aqueous Si(OH)3-OB(OH)2 + H2O reaction (Si-O cleavage, borosilicate glass cluster model), 3 further explicit waters, in pure water, associative path
functional: ωB97M-V/C-PCM//B3LYP-D4
remark: this method missed its lab check
Gibbs energy of the reactant complex relative to the separated reactants (25 °C): 12.2 kJ/mol
Gibbs energy of the first intermediate relative to the separated reactants (adduct, 25 °C): 48.2 kJ/mol
Gibbs energy of the second transition state relative to the separated reactants (2 H transfers, 25 °C): 84.3 kJ/mol
Gibbs energy of the second intermediate relative to the separated reactants (adduct, 25 °C): 81.9 kJ/mol
Gibbs energy of the product complex relative to the separated reactants (25 °C): 15.8 kJ/mol

HfO2:Gd,Ti (antipolar Pbca, Gd = 6.25% of cations, Ti = 3.12% of cations, compensating V_O = 1.56% of O sites), stress-free, one quasi-random Hf29Gd2TiO63 cell
functional: r2SCAN
remark: not checked against measurements
shortest edge of the pseudocubic cell: 5.041 Å
middle edge of the pseudocubic cell: 5.072 Å
longest edge of the pseudocubic cell: 5.244 Å

an extra Rh atom in amorphous SiO2, charge 0, mean over cells' lowest sites
functional: r2SCAN
remark: a learned potential made the glass
Bader charge of Rh: 0.01 e
net spin moment: 1 μB

bare monoclinic HfO2(-111), ordered monolayer of the thiol C4H10S (R-SH → RS* + H*, R = butyl, H* on a surface anion), 2.29 molecules per nm², 1 per cell
functional: rev-vdW-DF2
remark: this kind of calculation missed its lab check
monolayer thickness (from the uncoated surface's top atom to the molecules', not counting H): 2.9 Å

tetragonal P42/nmc phase of HfO2 with 4.69% of the O sublattice left vacant without charge compensation, stress-free, Hf32O61 cell
functional: r2SCAN
remark: the same calculation in r2SCAN+rVV10 missed its lab check; the tetragonal cell is distorted, and is tetragonal only on average; the cell is held, and may deform if free
mean static permittivity (at fixed strain): 48.7
lowest principal static permittivity (at fixed strain): 18.6
middle principal static permittivity (at fixed strain): 57.2
highest principal static permittivity (at fixed strain): 70.2

α-cristobalite SiO2(101) with 4.9 Q³ silanols/nm², C atom (in C6H18HfN3OZn; bonded to 3 H and N; one of 6 alike) of the adsorbed product of the step Zn-O-H* + Hf(NMe2)4 → Zn-O-Hf(NMe2)3* + HNMe2 (earlier: ZnMe2 binds at O-H and loses Me as CH4, then H2O replaces the grafted group's Me with OH, releasing CH4), coverage 0.61 per nm²
functional: PBEsol ΔSCF on r²SCAN+rVV10 geometries
remark: not checked against measurements; the product may have lower forms
core-level C 1s binding-energy shift (relative to C bonded to 3 H and N in gaseous Hf(NMe2)4): 0.54 eV

reaction Ir(C2H4)2Cp(g) + 9 (CH3)2NNH2(g) → Ir(s) + 9 CH3NCH2(g) + 9 HCN(g) + 31/2 H2(g)
functional: CCSD(T) with measured sublimation enthalpies
reaction enthalpy at 298 K: 9.82 eV

cubic copper (Fm-3m, No. 225), (111) cleavage through a layer of substitutional Zn on Cu sites, 4.52 Zn per nm² or 1 per 4 primitive cells of the plane, neutral cell, cut between atomic planes 2.06 Å apart
functional: r2SCAN
remark: this method missed its lab check
change in the relaxed work of separation per Zn atom (its segregation energy from the crystal to the new surface, negative if it embrittles): -0.28 eV
relative change in the relaxed work of separation (from the pure crystal's): -6.4 %

cubic LiIrAl2 (Fm-3m, No. 225), r2SCAN structure
functional: r²SCAN+SOC + Boltzmann transport with a constant mean free path
remark: the same calculation in r2SCAN missed its lab check
apparent carrier density from the size of the mean Hall coefficient at 295 K: 13.6 ×10²² cm⁻³
Hall mobility at 295 K per nm of mean free path: 0.515 cm²/(V s)

[MoO3F(H2O)2]⁻(aq), octahedral, singlet
functional: ωB97M-V/SMD//B3LYP-D4 with 12 explicit outer waters
total intrinsic atomic orbital charge on the outer waters: -0.13 e

a-Al2O3 slab with 7.2 surface OH per nm², reaction O-H* + MoOCl4 → O-MoOCl3* + HCl at a full inhibitor layer of bis(dimethylamino)dimethylsilane (bound by SiMe2(NMe2)2 + H* → SiC4H12N* + C2H7N; 1.8 per nm²), 1.11 nm² cell, gas at 10 Pa
functional: transition-state theory on optB88-vdW//r²SCAN+rVV10
remark: not checked against measurements; from a constrained structure, not a true saddle; one patch of a glass that a learned potential made; the products lie above the transition state; the slab has a lower form; with estimated vibrations
log10 of the rate constant of the reaction from the adsorbed state in s⁻¹ (400 °C): 11.9
log10 of the reaction probability per collision (400 °C): -0.1

gaseous SnBr, name: tin monobromide
functional: CCSD(T)//ωB97X-D3(BJ)
remark: not checked against measurements
vertical ionization energy: 7.15 eV
adiabatic ionization energy: 7.09 eV
vertical electron affinity: 1.29 eV
adiabatic electron affinity: 1.44 eV
anion vertical detachment energy: 1.52 eV

reaction Ti(N(CH3)2)(Cp)* → Ti(N(CH3)2)* + (Cp)* on Si-terminated C54-TiSi2(111)
functional: harmonic transition-state theory on rev-vdW-DF2
remark: this method missed its lab check on barriers; the surface itself rearranges; no saddle, and the path may rise further
log10 of the backward rate constant in s⁻¹ (300 °C, per site at unit coverages): 4.9

diamond cubic silicon (Fd-3m, No. 227), N interstitial next to a substitutional Sb atom (N_i–Sb_Si), net spin 1 μB at charge +1 and 0 μB at charge 0
functional: r2SCAN
remark: the carrier changes its orbital on the way; from an extrapolated curve; such barriers missed their lab check, and real ones can be far lower
classical capture barrier from the configuration-coordinate curves (hole capture at charge 0): 0.03 eV

amorphous In-Ga-Zn oxide (In:Ga:Zn = 10:1:1), O atom (bonded to 2 In and 1 Ga; 3.95 Å from the defect) at interstitial H (charge -1; as a hydroxyl; nearest metals Zn at 2.5 Å, In at 2.6 Å, In at 2.7 Å, In at 3.4 Å and In at 3.6 Å)
functional: LAK on r²SCAN geometries
remark: such values missed their lab check; a learned potential made the glass; it may ionize in a larger cell; metals trap two of the electrons, and in HSE06 such forms are almost never as stable as charge +1; includes a lasting rearrangement of the glass
quadrupole coupling C_Q of ¹⁷O: 5.13 MHz

single Rh adatom on bare wurtzite ZnO(10-10)
functional: transition-state theory on r²SCAN+rVV10
remark: this method missed its lab check on barriers
rate per path of hopping in the second easiest direction (25 °C): 0.0016 s⁻¹
rate per path of hopping in the second easiest direction (100 °C): 1.8 s⁻¹
rate per path of hopping in the second easiest direction (250 °C): 5300 s⁻¹
rate per path of hopping in the second easiest direction (400 °C): 440000 s⁻¹

the reaction CHNC* → CH* + CN* on Ni(111)
functional: r²SCAN+rVV10//rev-vdW-DF2
remark: not checked against measurements
reaction energy (each species adsorbed separately): -0.89 eV

substitutional Ir on the Nb site in amorphous NbN, mean over sites
functional: PBEsol on r²SCAN geometries
remark: not checked against measurements; a learned potential made the glass; some hops differ from the host atom's; some hops end in hardly any well; some hops don't start from their lowest state; sites were chosen for an easy hop of the host's atom
activation energy of the vacancy hop relative to Nb's own (barrier difference less binding): -0.23 eV

bare, unpassivated (-111) surface of the monoclinic polymorph of ZrO2, surface Zr atom (bonded to 7 O, and to F of the adsorbate; 1.4 Å below the adsorbate-free surface's top heavy atom) beside reacted hexafluorobutadiene (split into C4F4 (on O and Zr) and 2 × F (on Zr)), coverage 0.75 per nm²
functional: HSE06 ΔSCF on r²SCAN+rVV10 geometries
remark: its lab check passed, but had no case like this; its calibration, in a metal, may not carry over; other products may be lower; less sure for a transition metal in a compound
core-level Zr 3d5/2 binding energy (from the vacuum level of the adsorbate-free surface, calibrated to one measured line): 186.61 eV

IrAl (Pm-3m), Cl migration by the interstitial mechanism
functional: PBEsol on rescaled r²SCAN geometries
remark: not checked against measurements; the real crystal is probably full of vacancies, unlike this ideal one; the small cell strains the interstitial, raising its energy; the small cell strains the saddle, raising its energy
migration barrier for diffusion in three dimensions (without zero-point energy): 0.60 eV
migration barrier for diffusion in three dimensions (with zero-point energy from r2SCAN): 0.58 eV

hexagonal zirconium (P63/mmc, No. 194), Ag_i migration
functional: RPBE on r²SCAN geometries
remark: the same calculation in r2SCAN missed its lab check
energy of the highest saddle above the substitutional guest: 2.52 eV

gas-phase reaction Y(NHMe)3 → YH(NHMe)2 + HN=CH2
functional: r²SCAN-D4//PBE0-D3(BJ)
remark: not checked against measurements
reaction enthalpy at 298 K: 210.1 kJ/mol

W(110) with 3.5×10¹⁴ Cl/cm² on its terrace, etch step *WOCl3 + *Cl → WOCl4(g) (the W is an adatom, and takes Cl from the terrace), 1.13 nm² cell
functional: rev-vdW-DF2//r²SCAN+rVV10
remark: not checked against measurements; the products lie above the transition state; the saddle covers only part of the step; the saddle may be that of another motion
activation barrier (from the start of the path): 0.79 eV
overall barrier (largest rise from any state to a later one, desorption included): 5.54 eV

tetragonal tantalum trialuminide (I4/mmm, No. 139), D022 structure, in shear on (010) along [100], other stresses relaxed
functional: RPBE
true shear stress (at 1.4% shear strain): 1.78 GPa
true shear stress (at 3.5% shear strain): 4.42 GPa
true shear stress (at 7% shear strain): 8.64 GPa
true shear stress (at 10.5% shear strain): 12.5 GPa
true shear stress (at 14% shear strain): 15.8 GPa
true shear stress (at 17.5% shear strain): 18.5 GPa

CH3NCH2 on Ni-terminated δ-Ni2Si(100), axes b < a < c
functional: detailed balance with unit sticking on RPBE//rev-vdW-DF2
remark: the same calculation in rev-vdW-DF2 missed its lab check on binding energies
log10 of the desorption rate constant in s⁻¹ (200 °C): 8.8
log10 of the desorption rate constant in s⁻¹ (300 °C): 10.0
log10 of the desorption rate constant in s⁻¹ (400 °C): 10.9

gas-phase dissociative electron attachment e⁻ + GeMe → Ge + CH3⁻
functional: PBE0-D3(BJ)//ωB97X-D3(BJ)
remark: not checked against measurements; an atom's spin-orbit lowering may be too small
thermochemical threshold energy at 0 K: 2.67 eV

the gas-phase ion-pair formation e⁻ + BCl(OEt) → BCl⁻ + OEt⁺ (rearranged) + e⁻
functional: CCSD(T)//ωB97X-D3(BJ)
remark: not checked against measurements
thermochemical threshold energy at 0 K: 10.48 eV

the reaction Sc(CH3NC(CH3)NCH2)* → Sc* + CH3NC(CH3)NCH2* on Al/Sc-terminated Al3Sc(111) precovered with 12.1 N per nm², 1.16 nm² cell
functional: harmonic transition-state theory on RPBE//rev-vdW-DF2
remark: the surface itself rearranges; the layer rearranges into a higher form than its reference, and a lower one may exist; the layer has a lower arrangement that the search missed; counts from the reactant's rearranged layer; the top may be too high, as its layer is in a higher form than the reactant's; may include a further rebuilding of the surface; only an estimate, as no saddle converged
log10 of the backward rate constant in s⁻¹ (300 °C, per site at unit coverages): -2.9

the reaction RuOF4* + Al* → RuOF3* + AlF* on Ru(0001)
functional: harmonic transition-state theory on RPBE//rev-vdW-DF2
remark: further bonds break past the saddle
log10 of the backward rate constant in s⁻¹ (300 °C, per site at unit coverages): -9.9

amorphous GaZnO_x (Ga/Zn = 5/1), O atom (neighbours Ga at 1.86 Å (which has 4 O), Ga at 1.89 Å (3 O), Ga at 1.91 Å (5 O); 3.21 Å from the defect) at an O vacancy (charge +1; the missing O was bonded to 3 Ga; nearest metals Ga at 1.6 Å, Ga at 1.7 Å, Ga at 2.6 Å, Ga at 3.3 Å and Ga at 3.4 Å)
functional: r2SCAN
remark: not checked against measurements; a learned potential made the glass; the structure isn't a minimum in HSE06; this form is never the stable one in HSE06
isotropic ¹⁷O hyperfine coupling: -16.7 MHz
principal ¹⁷O hyperfine value (smallest in size): -7.5 MHz
principal ¹⁷O hyperfine value (middle in size): -7.7 MHz
principal ¹⁷O hyperfine value (largest in size): -34.8 MHz

bixbyite indium sesquioxide, F interstitial next to substitutional F on the O site (F_i–F_O), charge +1, spin 1/2, about C1 symmetry, nucleus: In with 6 O at 2.09 to 2.22 Å, 2.09 Å from the atom with the most spin
functional: HSE06
remark: the isotropic part lacks core polarization
isotropic ¹¹⁵In hyperfine coupling a: -295 MHz
axial ¹¹⁵In hyperfine coupling b (A∥ = a + 2b): 6.00 MHz

gas-phase adduct of MoCl4 with N2H4 preceding protonolysis to Mo(NH2NH)Cl3 and HCl, triplet
functional: ωB97X-D3(BJ)
H-Cl distance (bond that the reaction forms): 2.67 Å
H-Cl Mayer bond order (bond that the reaction forms): 0.03